When Pca2₁ ZrO2 with 6.25% Zn on cation sites, compensated by vacancies on 3.12% of O sites (relaxed lattice parameters and positions (zero stress), one Zr30Zn2O62 SQS, no configurational averaging) is calculated with r2SCAN (remark: not checked against measurements), the VRH bulk modulus is 190 GPa and the isotropic aggregate shear modulus, (G_V + G_R)/2 is 86 GPa.

When polar orthorhombic (Pca21) ZrO2 with Sn on 6.25% of the cation sites (stress-free, one quasi-random Zr30Sn2O64 cell) is calculated with LDA (remark: not checked against measurements), the VRH bulk modulus is 215 GPa and the isotropic aggregate shear modulus, (G_V + G_R)/2 is 108 GPa.